Formula	Space group	Case	Method	Remark	E_vac − E_VBM [eV]
Na2TiO3	C2/c	(001) slab, film thickness 10.0 Å	HSE06	-	6.06
CdHg3Te4	R3m	(11-20) surface, 9.2 Å film	HISS	doubtful: the cells may differ in a second way, such as a distortion that only some of them made, so their differences needn't come from the stated change	5.67
PbClBr	Pnma	(110) slab, film thickness 3.9 Å	rev-vdW-DF2	-	7.06
InMnVF6	P312	(11-20) slab, film thickness 5.5 Å	PBEsol+U	-	5.36
SrCaSi	F-43m	(110) slab, film thickness 12.9 Å	vdW-DF-C09	-	2.43
Rb2CaZn2S4	C2/m	(010) slab, film thickness 5.9 Å	HSE06	-	4.17
Ag3AsSe4	Pmn2_1	(100) slab, film thickness 8.0 Å	HLE17	-	6.36
PdGeS3	Cmc2_1	two-dimensional crystal, N = 3 layers	HSE12	doubtful: the cell may not be fully relaxed	6.40
RaO	-	(11-20) film, about 12 Å thick, with Ba for the outermost Ra	HSEsol+SOC	-	2.65
Cd3SSe2	Cc	(010) surface, 19.1 Å film	WC	-	5.68
ordered CdS0.4Se0.6	R3m	(11-20) slab, film thickness 6.3 Å	vdW-DF3-opt2	-	5.87
Li2TiN2	P-3m1	(11-20) slab, film thickness 7.6 Å	rev-vdW-DF2	-	3.96
KHSe3	P-1	(100) slab, film thickness 18.9 Å	HSE06	-	5.33
HPbOI	C2/m	sheet, 2 layers	r²SCAN+rVV10	-	5.98
PdAgF4	P21/c	(001) surface, 11.2 Å film	r²SCAN+SOC	-	6.94
monoclinic ZrO2	P2_1/c	(110) slab, film thickness 7.3 Å	HSE06	-	7.04
RbLiCdS2	C2/m	(010) slab, film thickness 6.3 Å	r²SCAN	-	4.51
ordered Zr0.5Ti0.5O2	P-42_1m	(100) slab, film thickness 7.1 Å	EV93	-	7.00
InClBr2	C2	sheet, 2 layers	LDA	-	7.63
SrBe2PAs	I4mm	(100) surface, 3.7 Å film	HSE03	doubtful: the cells may differ in a second way, such as a distortion that only some of them made, so their differences needn't come from the stated change	4.83
ordered CdS0.6Se0.4	Cm	(010) slab, film thickness 6.3 Å	r²SCAN	-	6.00
AgGaS2	Pmn2_1	(010) slab, film thickness 15.8 Å	r²SCAN	-	5.26
CsPbTlBr6	P312	(11-20) slab, film thickness 11.3 Å	r²SCAN	-	6.67
SrV2O6	C2/c	(001) slab, film thickness 5.6 Å	r²SCAN	-	8.36
InSnSb	P3m1	(11-20) slab, film thickness 4.3 Å	HISS+SOC	-	4.50
Pb4SnSSe4	I4/m	(100) slab, film thickness 9.5 Å	r²SCAN	-	4.73
TiGeO4	P2_1/c	(001) slab, film thickness 7.4 Å	PBEsol+U	-	6.62
Ba2PoMnO6	Fm-3m	(110) surface, 11.6 Å film	r²SCAN+rVV10	not the ground state	4.46
ordered K0.8Na0.2At	R-3m	(11-20) slab, film thickness 10.0 Å	PBEsol	-	5.25
Pb4SnSe2Te3	I4mm	(100) slab, film thickness 4.4 Å	r²SCAN	-	4.86
P4N6O	Pnnm	(010) slab, film thickness 10.3 Å	BLYP	-	6.31
Cs2MgCl4	I4/mmm	(001) slab, film thickness 8.4 Å	r²SCAN	-	5.97